Simulation summary

Formula	Space group	Case	Functional	Remark	Result
zinc-blende boron nitride	-	Co-for-B substitution (Co_B), 6.25% Co doping	HSE	-	theoretical energy of the lowest unoccupied state relative to the highest occupied state 0.000 eV; net spin magnetisation per cell 2 Bohr magnetons; largest local magnetic moment (spin contribution) 1.914 Bohr magnetons
InGa3As3Sb	P3m1	Ge-for-As substitution (Ge_As) (next to 3 Ga and 1 In), site fraction 1/12	vdW-DF-cx	-	theoretical energy of the lowest unoccupied state relative to the highest occupied state 0.000 eV
NaCuZrS3	Cmcm	Co-for-Cu substitution (Co_Cu), site fraction 1/6	GGA-PBEsol	-	theoretical energy of the lowest unoccupied state relative to the highest occupied state 0.079 eV
Ga3Al3PAs5	Pmm2	neutral P-on-Al antisite (P_Al) (site 1 of 2), 24 atoms/cell	GGA-PBEsol	-	theoretical energy of the lowest unoccupied state relative to the highest occupied state 0.000 eV
MnB2GeO6	R-3	Si substituting for B, 1 in 8	HSE	-	theoretical energy of the lowest unoccupied state relative to the highest occupied state 1.521 eV; net spin magnetisation per cell 19 Bohr magnetons; largest local magnetic moment (spin contribution) 4.410 Bohr magnetons
Ag2FeGeSe4	Pm	Sb substituting for Ge, 1 in 4	GGA-PBEsol	doubtful: it relaxed to a cell whose proportions differ from the given one's by over 8%	theoretical energy of the lowest unoccupied state relative to the highest occupied state 0.000 eV
Ga7AlAs7Sb	R3m	neutral Sb-on-Ga antisite (Sb_Ga) (site 3 of 7), 48 atoms/cell	GGA-PBEsol	-	theoretical energy of the lowest unoccupied state relative to the highest occupied state 0.000 eV
CdHg2Te3	Pm	Ga substituting for Hg (site 3 of 4), 1 in 8	optB88-vdW	-	theoretical energy of the lowest unoccupied state relative to the highest occupied state 0.000 eV
WGa4	Im-3m	neutral W-on-Ga antisite, 25-atom cell	HISS	doubtful: the moment doesn't fit the electron count, so bands are partly filled on this k-mesh	theoretical energy of the lowest unoccupied state relative to the highest occupied state 0.000 eV; net spin magnetisation per cell 3.25 Bohr magnetons; largest local magnetic moment (spin contribution) 1.979 Bohr magnetons
chalcopyrite ZnSnAs2	I-42d	-	optB88-vdW	-	theoretical energy of the lowest unoccupied state relative to the highest occupied state 0.020 eV
SnGe5	P1	Bi substituting for Sn (site 2 of 2), 1 in 6	r²SCAN	-	theoretical energy of the lowest unoccupied state relative to the highest occupied state 0.000 eV
Ge5S2Se2Te	R3m	neutral S vacancy (site 1 of 2), 40-atom cell	PBEsol0+SOC	-	theoretical energy of the lowest unoccupied state relative to the highest occupied state 0.421 eV
Ag3NO3Se	R3c	Ge-for-Se substitution (Ge_Se), site fraction 1/4	r²SCAN	-	theoretical energy of the lowest unoccupied state relative to the highest occupied state 0.090 eV
antiperovskite Rb3AuO	Pm-3m	neutral H interstitial, 40-atom cell	r²SCAN	-	theoretical energy of the lowest unoccupied state relative to the highest occupied state 0.000 eV
SnHgS2	P3m1	Br-for-S substitution (Br_S) (site 1 of 2), site fraction 1/18	DFT-LDA	-	theoretical energy of the lowest unoccupied state relative to the highest occupied state 0.000 eV
Ga6AlN7	I-4m2	C substituting for N (site 2 of 4), 14.3% C	r2SCAN+rVV10	-	theoretical energy of the lowest unoccupied state relative to the highest occupied state 0.000 eV